Simulation summary

Crystal	Space group	Case	Method	Result
tetragonal AlBN<sub>2</sub>	P-4m2	-	LDA	theoretical smallest valence-to-conduction band gap at the same k-point 2.999 eV
InRhTe2	R-3m	on the lattice of AuRhTe2	HSE06	theoretical electronic band gap 0.00 eV